{"compound": "tetragonal MgW₄Ir₅", "space_group": "P4/mmm, no. 123", "system": "(110) surface plane, 7.9 Å film", "method": "DFT (r2SCAN)", "E_vac − E_F [eV]": 4.86}
{"compound": "orthorhombic TiMoAl₄", "space_group": "Imma, no. 74", "system": "(110) surface plane, 8.2 Å film", "method": "DFT (LDA)", "DOS within ~0.2 eV of E_F [states/eV per atom]": 0.810, "highest spin magnetic moment among all atomic sites [μ_B]": 0.000}
{"compound": "monoclinic VSnS₂Se₂", "space_group": "P2/m, no. 10", "system": "2D form, 2 layers", "method": "r²SCAN+D3(BJ)", "remark": "doubtful: the cells may differ in a second way, such as a distortion that only some of them made, so their differences needn't come from the stated change", "DOS within ~0.2 eV of E_F [states/eV per atom]": 0.372, "electron spin polarization in an energy window around E_F [%]": 69.15, "highest spin magnetic moment among all atomic sites [μ_B]": 1.250}
{"compound": "tetragonal SrIn₆Ga₂", "space_group": "P4/mmm, no. 123", "system": "Ge_{Ga}, 1 in 8", "method": "DFT (r2SCAN)", "DOS within ~0.4 eV of E_F [states/eV per atom]": 0.385}
{"compound": "triclinic Na₄MoN₂O₂", "space_group": "P1̄, no. 2", "system": "Vac_{O}⁰ (4-fold site), 36-atom cell", "method": "r²SCANh", "calculated largest energy gap near the Fermi level [eV]": 2.491, "calculated E_gap (HOMO-LUMO) [eV]": 2.491}
{"compound": "tetragonal Ni₆Sb", "space_group": "P4/mmm, no. 123", "system": "Cu_{Ni} (site 2 of 3), 1 in 24", "method": "optB86b-vdW", "remark": "doubtful: it includes the strain energy of another functional's geometry", "substitutional energy [eV]": -0.03}
{"compound": "monoclinic Y₃Pd₂Si₃", "space_group": "P2₁/m, no. 11", "system": "Vac_{Si}⁰ (4-fold site), 32-atom cell, from the pure elements", "method": "DFT (r2SCAN)", "formation energy [eV]": 2.25}
{"compound": "Mg2Cd2S3Se", "space_group": "Cm", "system": "(010) surface, 4.1 Å film", "method": "DFT (r2SCAN)", "EA [eV]": 3.31}